Computed values

Task: estimate the r2SCAN+SOC result for La$_{3}$BiO$_{3}$ (space group C2/m) (remark: The undoped crystal's own electrons and holes change the coefficient by 10 μV/K or more up to 10¹⁸ per cm³ at 600 K and up to 10¹⁹ at 900 K, and the second set's often at heavier doping and lower temperature too. Those values hang on the gap, and on giving electrons and holes the same relaxation time. r2SCAN usually makes a gap too narrow).
Answer: undoped conductivity over relaxation time (300 K) 9.2e-06 ×10¹⁸ per Ω m s

Task: estimate the r2SCAN result for Sc$_{2}$MoCr (space group P4mm).
Answer: Neel temperature 309 K and mean field temperature 470 K

Q: What does HSE06+SOC give for Ba$_{2}$MgAs$_{2}$ (space group Cmc2$_{1}$)?
A: The undoped Seebeck coefficient (a, 600 K) is -424 μV/K, the undoped Seebeck coefficient (b, 600 K) is -114 μV/K and the undoped Seebeck coefficient (c, 600 K) is -443 μV/K.

Q: What does r2SCAN give for YPtIn6 (space group P4/mmm)?
A: The field gradient Vzz (Pt) is 2.30 ×10²¹ V/m² and the field gradient's asymmetry (Pt) is 0.00.

Task: estimate the r2SCAN result for Ca$_{6}$Al$_{2}$O (space group C2/m).
Answer: magnetic moment 0.00 μB per atom

Q: What does r2SCAN give for CrRh$_{6}$Ir (space group P4/mmm)?
A: The field gradient's asymmetry (Cr) is 0.07, the field gradient Vzz (Ir) is 4.33 ×10²¹ V/m² and the field gradient's asymmetry (Ir) is 0.10.

Q: What does r2SCAN with HSE06 band edges give for a Ta dopant on a Hf site (TaHf) in ferroelectric orthorhombic HfO$_{2}$ (growth conditions giving the lowest defect formation energy) (remark: further charges may be stable)?
A: The formation energy with Fermi level in mid gap is -0.76 eV.

Q: What does MS2 give for zinc-blende BSb?
A: The formation energy is 0.32 eV per atom.